Within r2SCAN+rVV10, the band of the Si-H stretch of SiH bonded to three Si (one mode per cell) at the reacting site before the step Si-H* + B2H6 → Si-B2H5* + H2 on Si(100)-(2×1):H with one H bonded to each Si of every dimer (cell area 1.2 nm²) (remark: not checked against measurements) is found to have an integrated IR absorption intensity per cell, polarised along the surface normal of 18 km/mol.
The band of the O-H stretch of hydrogen-bonded OH bonded to Si (one mode per cell) at the reacting site before the step O-MoOCl3* + NH3 → O-MoOCl2(NH2)* + HCl (earlier: MoOCl4 binds at O-H and loses Cl as HCl) on (101)-oriented alpha-cristobalite SiO<sub>2</sub> with 4.9 Q3 Si-OH surface sites per nm² (cell area 1.6 nm²) was studied in DFT (PBEsol) (remark: not checked against measurements), where its integrated IR absorption intensity per cell, polarised along the surface normal equals 190 km/mol.
Within r2SCAN+rVV10, the band of the rock of CH3 bonded to Si (the highest in wavenumber of 3 such; 2 modes per cell) at the reacting site before the step O-H* + O-SiMe2(NMe2)* → (O)2SiMe2* + HNMe2 (earlier: SiMe2(NMe2)2 binds at O-H and loses NMe2 as HNMe2) on OH-terminated amorphous InGaZnO<sub>4</sub> (6.9 OH nm⁻²) (cell area 1.2 nm²) (remark: not checked against measurements; one small patch, and a learned potential made the glass) is found to have an integrated IR absorption intensity per cell, polarised along the surface normal of 1.2 km/mol.